First-principles data

Ni1 O6 Sr1 Te1 (P312)
functional: r²SCAN
powder d: 9.49 pm/V
largest d with pump and harmonic polarised alike: 13.7 pm/V
Miller ratio: 0.180 pm/V

Bi1 O4 Sc1 (P2/c), temp. 300 K
functional: r²SCAN
median free path (heat carriers): 83 nm
median speed (heat carriers): 2.8 km/s
median lifetime (heat carriers): 24 ps